DFT results

Within r2SCAN, RaNiSi [C2/m] is found to have a density of 6.48 g/cm³, a cohesive energy of 3.99 eV/atom and a states at Fermi level of 0.701 per eV per atom.
NbSeS [P3̄m1, trigonal] was studied in PBE, where its density equals 4.82 g/cm³, its energy above competing phases equals 9 meV/atom, its cohesive energy equals 5.19 eV/atom and its states at Fermi level equals 1.02 per eV per atom.
PrPt₆B₂ [P6/mmm, hexagonal] was studied in r2SCAN, where its density equals 14.85 g/cm³, its energy above competing phases equals 57 meV/atom and its states at Fermi level equals 0.37 per eV per atom.
Within r²SCAN+rVV10, ZnBeS₂ [R3m, rhombohedral] is found to have a density of 3.42 g/cm³, an energy above competing phases of 49 meV/atom and a cohesive energy of 3.99 eV/atom.